cubic zinc blende GaN with P replacing 2.08% of the anions, Ga48PN47 supercell, cell shape and volume relaxed to zero stress | HSE06 on r2SCAN+rVV10 geometries (remark: this method missed its lab check) | computed band gap (counting any defect levels) 2.83 eV